Simulation summary

Tl₅AsTe (space group P2₁/m, no. 11) by r²SCAN+rVV10 -> band centre from the Fermi level (filled shells, As 4p) -2.32 eV, electrons per atom (filled shells, Te 5s) 1.7, band centre from the Fermi level (filled shells, Te 5s) -11.10 eV, electrons per atom (filled shells, Te 5p) 4.3, band centre from the Fermi level (filled shells, Te 5p) -2.48 eV
Ta₅Nb₄Rh₂ (space group C2/m, no. 12) by DFT (r2SCAN) -> width of hyperbolic range 0.00 eV, mean interband ε2 from 800 to 2500 nm 69